Q: What does PBEsol give for ordered ZnGe₀.₅Si₀.₅P₂ (I4̄, no. 82)?
A: The V/N is 19 Å³ per atom.